Computed values

| Formula | Space group | Case | Functional | Remark | Result |
|---|---|---|---|---|---|
| monoclinic P21/c Hf0.5Zr0.5O2 with 12.5% cation-site Y doping and 3.12% of O sites vacant for charge compensation | - | lattice-matched to the polar phase's (001) plane under 0% biaxial strain, own minimum-energy orientation, cation disorder from a single Hf14Zr14Y4O62 SQS | r²SCAN+rVV10 | - | mean bond length of O 2.137 Å |
| ordered Hf0.5Zr0.5O2 | Pc | (Y_Hf + Ta_Hf) complex, polar orthorhombic phase, Hf and Zr in alternate (001) planes, charge +1, spin 1/2, about C1 symmetry, nucleus: Zr with 7 O at 2.04 to 2.26 Å, 3.13 Å from the atom with the most spin | HSE06 | a lower, rearranged state exists; the isotropic part is numerically unsure by about 3 MHz; the isotropic part lacks core polarization | principal ⁹¹Zr hyperfine value (smallest in size) 4.23 MHz; principal ⁹¹Zr hyperfine value (middle in size) 4.87 MHz; principal ⁹¹Zr hyperfine value (largest in size) 5.36 MHz |
| subsurface interstitial N under the Si/Ti-terminated Ti5Si3(0001) surface | - | 2.1 N atoms/nm², most stable site 2.15 to 4.3 Å deep | RPBE on rescaled rev-vdW-DF2 geometries | the same calculation in rev-vdW-DF2 missed its lab check on pure metals | absorption energy (N taken from gaseous NH3 minus 3/2 H2, negative if exothermic) -2.54 eV; energy relative to N on the surface -1.27 eV |
| amorphous In-Zn-O with In:Zn = 1:2 | - | O atom (bonded to 2 In and 1 Zn; 2.80 Å from the defect) at interstitial H (charge -1; as H on metal; nearest metals Zn at 1.6 Å, Zn at 1.7 Å, In at 2.8 Å, Zn at 2.8 Å and Zn at 3.3 Å) | r²SCAN | not checked against measurements; a learned potential made the glass; usually not the lowest form at this charge; without the cell's charged background, about 0.2 eV higher per unit of positive charge; with the core hole its sign may differ | initial-state O 1s binding-energy shift (relative to its element's mean in the defect-free film) -0.26 eV; initial-state O 1s binding-energy shift (relative to the same atom without the defect) -0.17 eV |
| Fe2O3(01-12) (α phase, bare surface) | - | reaction Fe* + BCl3(g) → [1 B in Fe's place]* + FeCl3(g) at a top Fe atom (originally bonded to 5 O), 1.35 nm² surface cell | r²SCAN+rVV10 | not checked against measurements | reaction energy of the conversion -0.17 eV |
| dissociation of adsorbed Al(C2H5)Br into Al(C2H5)* and Br* on Al-terminated ZrAl3(110) (D0₂₃ structure) | - | - | harmonic transition-state theory on rev-vdW-DF2 | this method missed its lab check on barriers | log10 of the forward rate constant in s⁻¹ (200 °C) 11.7; log10 of the forward rate constant in s⁻¹ (300 °C) 11.9; log10 of the forward rate constant in s⁻¹ (400 °C) 11.9; log10 of the backward rate constant in s⁻¹ (300 °C, per site at unit coverages) 11.1 |
| Cl adatom on Al/Co-terminated CoAl(110) pre-dosed with CH3CH(CH2)CH3 at 3.3 nm⁻² | - | surface cell area 0.91 nm² | rev-vdW-DF2 | - | net Bader charge on the adsorbate -0.69 e; work function change on adsorption 0.04 eV; highest harmonic wavenumber of the adsorbate 214 cm-1 |
| bare WC(0001), ending in W | - | ordered monolayer of the carboxylic acid C7H6O2 (R-COOH → RCOO* + ½ H2, R = phenyl) | optB88-vdW on rev-vdW-DF2 geometries | not checked against measurements; a small difference, which magnifies errors; at one density or more, a carboxylate has bent over, and binds through its carbon too; at one density or more, a ring has leant over, and binds through its carbons | reaction energy per added molecule (on going from 3.42 to 3.90 per nm², negative if favourable) -6.8 eV; reaction energy per added molecule (on going from 3.90 to 4.55 per nm², negative if favourable) -1.2 eV |